interfacial Al in the coincidence cell of Cu(111) on Ta-terminated trigonal Ta$_2$N(0001), areal solute density 1/0.72 nm⁻², commensurate 13:9 surface cells, θ = 13.9°, ε(Ta$_2$N) = -1.2%, -1.2%; RPBE (remark: the same calculation in r2SCAN missed its lab check; an idealized interface, with no sites tried inside the Ta2N; the conductor would break within itself first); Rice-Wang embrittlement energy per solute atom, signed negative for embrittlers and positive for cohesion enhancers, solute ending up on the Cu fracture surface 0.09 eV
amorphous In-Ga-Zn-O (In:Ga:Zn = 3:1:1), O atom (bonded to 2 In and 1 Ga; 2.34 Å from the defect) at interstitial H (charge -1; as H on metal; nearest metals Ga at 1.6 Å, Ga at 2.1 Å, Ga at 3.1 Å, In at 3.2 Å and In at 3.2 Å); DFT (r2SCAN) (remark: not checked against measurements; a learned potential made the glass; usually not the lowest form at this charge; without the cell's charged background, about 0.2 eV higher per unit of positive charge; with the core hole its sign may differ); O 1s binding energy shift in the initial-state approximation, relative to the O mean in the pristine film -0.33 eV; defect-induced initial-state shift in the O 1s binding energy of the same atom -0.22 eV
gas-phase dissociative ionization e⁻ + SiH3(SiMe3) → SiH3⁺ + SiMe3 + 2 e⁻; B2GP-PLYP-D3(BJ)//ωB97X-D3(BJ) (remark: not checked against measurements); thermodynamic threshold energy at 0 K 11.32 eV
Mo(OH)Cl4 adsorbed on Si-terminated Mo3Si(110); rev-vdW-DF2; molybdenum–oxygen bond length in the adsorbate 2.19 Å; oxygen–hydrogen bond length in the adsorbate 0.98 Å
Cl-modified (100) Si (2×1 reconstruction, starting termination of one H per dimer atom, 3.4 Cl-for-H substitutions per nm²), recoil ejection of Cl from the surface, outermost Cl atom with 1 Cl-Si bond to the surface, 5.028 eV recoil along the outward surface normal, 1.18 nm² cell, 0 K, single trajectory; r2SCAN molecular dynamics; vertical rise Δz of Cl at 10.18 fs 0.51 Å; vertical rise Δz of Cl at 22.56 fs 1.04 Å; vertical rise Δz of Cl at 37.96 fs 1.56 Å; vertical rise Δz of Cl at 55.56 fs 2.02 Å; vertical rise Δz of Cl at 79.76 fs 2.51 Å
gas-phase dissociative ionization e⁻ + WO2H(OiPr) → W(O)H(OiPr)⁺ + O + 2 e⁻; r2SCAN-D4//ωB97X-D3(BJ) (remark: not checked against measurements); thermodynamic threshold energy at 0 K 15.07 eV
gas-phase dissociative ionization e⁻ + SiH2(OEt) → SiH(OEt)⁺ + H + 2 e⁻; B2GP-PLYP-D3(BJ)//ωB97X-D3(BJ) (remark: not checked against measurements); thermodynamic threshold energy at 0 K 10.47 eV
gaseous Nb(OH)2, name: dihydroxoniobium; ωB97X-D3(BJ); q$_{Hirshfeld}$(Nb) 0.46 e; Hirshfeld q(OH) per ligand -0.23 e; net Hirshfeld spin population at the Nb site 2.96; Hirshfeld spin population on each OH ligand 0.02
tungsten(VI) oxide (P2$_1$/c, monoclinic), point defect P$_{i}$; DD-RSH-CAM (remark: this charge state isn't settled); shortest P–O bond length, q = +5 1.50 Å; shortest P–O bond length, q = +3 1.64 Å; shortest P–O bond length, q = +2 1.61 Å
Sr and Ti co-doped wurtzite AlN (8.33% and 8.33% of cation sites, respectively), unstressed single-domain crystal, disorder represented by a single Al$_{40}$Sr$_4$Ti$_4$N$_{48}$ quasirandom cell; DFT (LDA) (remark: not checked against measurements); stiffness tensor element c$_{11}$ 316 GPa; stiffness tensor element c$_{12}$ 140 GPa; stiffness tensor element c$_{13}$ 118 GPa; stiffness tensor element c$_{33}$ 289 GPa; stiffness tensor element c$_{44}$ 93 GPa
first transition state for Si-O bond cleavage by H$_3$PO$_4$ with H$_3$O⁺ in the SiO$_2$ cluster model Si(OSiH$_3$)F$_2$-OSiH$_3$ in water, 3 further explicit waters, etchant at 1 mol/L, its parts already together, associative path; at this point: Si-O forms; B3LYP-D4/C-PCM; internuclear distance of the scissile Si–O bond to the leaving group 1.616 Å; imaginary-mode frequency ν$_i$ (magnitude) 120 cm-1; Si-O distance (forming bond) 2.245 Å; forming bond–leaving group bond angle 82 degrees
interstitial N in a stack of monoclinic HfO2(010) between Pt(111) electrodes, 1.2 Å from the electrode's outer plane at interface 1, 9.4×10¹³ per cm²; LAK (remark: one site in one model; run without spin); Bader electron transfer from the defect to the electrode -0.94; Bader charge of the N atom -1.09 e
Zn and Ti co-doped wurtzite GaN (8.33% and 8.33% of cation sites, respectively), (0001) layer biaxially strained by 0%, one quasi-random Ga$_{40}$Zn$_4$Ti$_4$N$_{48}$ structure, one polar domain; DFT (r2SCAN) (remark: not checked against measurements); piezoelectric coefficient e$_{33}$ 0.83 C/m2; piezoelectric coefficient e$_{31}$ -0.39 C/m2; piezoelectric coefficient e$_{15}$ -0.23 C/m2; clamped-film piezoelectric coefficient e$_{31}$,f -0.63 C/m2
Cu3Au-type Pt$_3$In, at the r2SCAN equilibrium geometry; LAK + Boltzmann transport with a constant mean free path (remark: not checked against measurements); orbital contribution to the transverse MR ratio (3-axis avg., B·λ = 100 T·nm) 0.75 %; orbital contribution to the transverse MR ratio (3-axis avg., B·λ = 1000 T·nm) 31 %; orbital contribution to the longitudinal magnetoresistance at Bλ = 100 T nm, averaged over x, y and z 0.47 %; orbital contribution to the longitudinal magnetoresistance at Bλ = 1000 T nm, averaged over x, y and z 22 %
second transition state in the aqueous cleavage of the Si-F bond of Si(OSiH3)(OH)2-F (a cluster model of fluorinated SiO2) by OH⁻, 3 further explicit waters, etchant at 1 mol/L, associative path; at this point: Si-F breaks; B3LYP-D4/C-PCM; internuclear distance of the scissile Si–F bond to the leaving group 2.180 Å; imaginary-mode frequency ν$_i$ (magnitude) 148 cm-1
low-density a-InGaZnO$_4$ (ρ = 5.24 g/cm³), O atom (bonded to 2 In and 2 Ga at 2.02 to 2.24 Å), defect-free quenched configuration #3; HSE06 on r2SCAN geometries (remark: such values missed their lab check; a learned potential made the glass); ¹⁷O quadrupole coupling C_Q (eQV_zz/h) -3.23 MHz
ZB indium(III) arsenide, point defect Y$_{In}$, neutral charge state; DFT-PBEsol (remark: the host's gap nearly or wholly closes in this functional); force constant k of the Y–As stretch (4 nearest As atoms) 5.8 eV/Å²
aqueous-phase silicon–oxygen bond cleavage by HF in hydrogen silsesquioxane modeled as the SiH$_3$–OSiH$_3$ cluster, associative pathway, 3 additional explicit waters, etchant concentration 1 mol/L; PBE0-D3(BJ)/SMD//B3LYP-D4 (remark: this method missed its lab check); activation free energy at 25 °C (largest rise from the reactants or any earlier minimum) 51.0 kJ/mol; decadic logarithm of the Eyring–Polanyi rate per bond in s⁻¹ at 25 °C with etchant at 1 mol dm⁻³ 3.9
isolated Al⁰–Br⁰ atom pair, CM-frame energies, classical scattering off the repulsive wall of the lowest electronic state found; scalar-relativistic PBE0 (remark: not checked against measurements); momentum transfer cross-section σ$_{mt}$ at a collision energy of 100 eV 3.51 Å²; momentum transfer cross-section σ$_{mt}$ at a collision energy of 300 eV 1.96 Å²; momentum transfer cross-section σ$_{mt}$ at a collision energy of 1000 eV 0.976 Å²; momentum transfer cross-section σ$_{mt}$ at a collision energy of 3000 eV 0.446 Å²
gas-phase reaction Ga(OMe)3 → GaH(OMe)2 + HCHO; ωB97M-V//PBE0-D3(BJ) (remark: not checked against measurements); ΔrH(298 K) 116.8 kJ/mol; Δ$_r$G (298 K, 1 bar) 72 kJ/mol; Δ$_r$G (500 K, 1 bar) 38 kJ/mol; Δ$_r$G (700 K, 1 bar) 4 kJ/mol
cassiterite (stannic oxide), point defect O$_{i}$, lowest-energy configuration for each charge state; DD-r2SCAN (remark: not checked against measurements); P$_{min}$ (q = 0), lowest principal value of the elastic dipole tensor P$_{ij}$ (P > 0 for expansion) 0.4 eV; middle principal value of the elastic dipole tensor P$_{ij}$ at q = 0 (positive = expands the crystal) 12.3 eV; elastic dipole tensor, max. principal value (q = 0, > 0 for expansion) 14.3 eV
GaN (P63mc), ordered alloy with In on 1 of 4 Ga sites, wurtzite structure, neutral Ga3InN4 cell of symmetry P3m1, In fills whole (0001) planes, in tension along [0001], other stresses relaxed; DFT (r2SCAN); volumetric strain at a tensile strain of 14% 10.4 %; volumetric strain at a tensile strain of 14.6% 11.0 %; volumetric strain at a tensile strain of 15% 11.5 %; volumetric strain at a tensile strain of 15.6% 12.1 %; volumetric strain at a tensile strain of 16.2% 12.9 %; volumetric strain at a tensile strain of 17.5% 14.6 %
HF-induced splitting of Si(OSiH$_3$)$_2$F-OSiH$_3$ (SiO$_2$ model cluster) at its Si–O bond under aqueous conditions, associative pathway, 3 additional explicit waters, etchant concentration 1 mol/L; r2SCAN-D4/SMD//B3LYP-D4 (remark: this method missed its lab check); activation free energy at 25 °C (largest rise from the reactants or any earlier minimum) 46.0 kJ/mol; decadic logarithm of the Eyring–Polanyi rate per bond in s⁻¹ at 25 °C with etchant at 1 mol dm⁻³ 4.7
gas-phase electron-impact dissociative ionization e + WF$_4$Cl → WF$_4$⁺ + Cl + 2e; r2SCAN-D4//ωB97X-D3(BJ) (remark: not checked against measurements); thermodynamic threshold energy at 0 K 12.19 eV
isolated Ru⁰–Te⁰ atom pair, in the lowest electronic state located; scalar-relativistic r2SCAN; HOMO energy at 0.35 Å -4.27 eV; HOMO energy at 0.4 Å -4.68 eV; HOMO energy at 0.45 Å -3.97 eV; HOMO energy at 0.5 Å -3.87 eV; HOMO energy at 0.6 Å -3.43 eV; HOMO energy at 0.7 Å -2.88 eV
Si dangling bond (backed by two Ge and one O) with P in place of the Si near the interface of HfO2/SiO2 on Si0.75Ge0.25(001) strained to Si, 0.4-Å depth in Si$_{0.75}$Ge$_{0.25}$ relative to interface 4, where the lower (001) face of Si$_{0.75}$Ge$_{0.25}$ meets SiO$_2$; hybrid DFT (HSE06) (remark: one site in one model; not checked against measurements); passivation reaction energy (negative if exothermic) exchanging atoms with black P and Si (Fermi level at mid-gap of Si0.75Ge0.25) -0.42 eV
rock salt Al0.67Sc0.33N with compensating vacancies on 4.17% of the cation sites and compensating vacancies on 4.17% of the N sites, stress-free, Al$_{30}$Sc$_{16}$N$_{46}$ SQS supercell, one configuration; r2SCAN+rVV10; volume per cation 18.85 Å³
gas-phase dissociative electron attachment e⁻ + SnMe(OMe)3 → Sn(OMe)3 + CH3⁻; PBE0-D3(BJ)//ωB97X-D3(BJ) (remark: not checked against measurements); thermodynamic threshold energy at 0 K 2.82 eV
a shorted capacitor of polar (Pca21) Hf0.5Zr0.5O2 (001) between Mo(110) electrodes, 8 cation planes thick, ordered alloy, bcc Mo strained to fit the film, abrupt single-domain model, polarization counted from cubic fluorite, with 1/2 O added and 1/2 H added for each outermost cation at its top interface, polarized toward the top interface; r2SCAN+rVV10 (remark: not checked against measurements; includes any change in the interface's reconstruction); energy change from the stoichiometric interface (relative to O2 and H2 at 0 K, uncorrected) -4.77 eV per OH added
freestanding (101)-oriented ZrO$_2$ thin film 4 cation layers thick, cut from the ferroelectric orthorhombic Pca2_1 phase, polar axis ∥ c, H$_2$O adsorbed on both sides (3 per side per 37 Å² cell), the positive side losing 1 H⁺ per cell to the negative side; r2SCAN+rVV10 (remark: not checked against measurements); polar displacement at the film center normalized to the bulk value (along the bulk polar direction) 117 %; magnitude of the lateral cation–anion polar displacement at the film's mid-thickness 0.241 Å; relative cation–anion displacement at the centre of the film (positive for cations shifted towards the positive surface) 0.236 Å
reaction Ni(dmap)* + H* → Ni* + Hdmap* on Al/Ni-terminated NiAl(110), Hdmap: 1-dimethylamino-2-propanol, dmap: 1-dimethylamino-2-propoxide; harmonic transition-state theory on r2SCAN+rVV10//rev-vdW-DF2 (remark: the same calculation in rev-vdW-DF2 missed its lab check on barriers); lg(k$_f$/s⁻¹) at 200 °C, site-normalised, unit coverages -7.3; lg(k$_f$/s⁻¹) at 300 °C, site-normalised, unit coverages -3.8; lg(k$_f$/s⁻¹) at 400 °C, site-normalised, unit coverages -1.3; log10 of the reverse rate coefficient in s⁻¹ per surface site at 300 °C, for unit coverages of the reacting species 9.9
gaseous Sn(guan)2, guan: N,N'-diisopropyl-2-dimethylamidoguanidinato; PBE0-D3(BJ); shortest Sn-N bond in the coordination sphere of the central atom 2.207 Å; longest Sn–N distance from central atom to ligand 2.383 Å; intrinsic atomic orbital (IAO) charge of the central Sn atom 0.66 e; Q$_{Bader}$ of the central Sn 1.21 e